At the PBE+D3(BJ) level, a N-for-S substitution in tungstenite (tungsten disulphide) [P6₃/mmc] (6.25% N-doped, under +3% (0001) epitaxial strain) shows a lattice parameter a of 3.248 angstrom, a unit-cell parameter c of 11.95 angstrom, a ⟨dNN⟩ (dopant site, 3-fold coordination) of 2.033 angstrom and a volume change per atom of -0.573 %. According to PBEsol, a Bi-for-Sn substitution in Sn₂Ge₄Se₃Te₃ [Cm] (1 out of 6) has a lattice parameter a of 7.112 angstrom, a unit cell dimension b of 12.47 angstrom, a unit-cell parameter c of 7.402 angstrom, a ⟨dNN⟩ (dopant site, 6-fold coordination) of 3.057 angstrom and a volume change per atom of 0.076 %. According to PBE, a Zn-for-In substitution in InGa₂AlO₆ [R3] (1 out of 4) has a lattice parameter a of 5.102 angstrom, a unit-cell parameter c of 13.74 angstrom, a ⟨dNN⟩ (dopant site, 6-fold coordination) of 2.159 angstrom and a volume change per atom of -1.031 %. According to PBEsol, a Ga-for-Si substitution in Ge₃Si₃N₈ [R3̄m] (1 out of 6) has a lattice parameter a of 5.671 angstrom, a unit-cell parameter c of 13.98 angstrom, a ⟨dNN⟩ (dopant site, 6-fold coordination) of 2.012 angstrom and a volume change per atom of 2.003 %.